Pb$_6$S$_2$SeTe$_3$(010) (C2/m), 19.7 Å thin film / r2SCAN+rVV10 / VBM depth below vacuum: 4.66 eV
ordered PtS$_{0.5}$Te$_{1.5}$ (C2/m), free-standing 2D crystal, 2L / r2SCAN+D3(BJ) / VBM depth below vacuum: 4.67 eV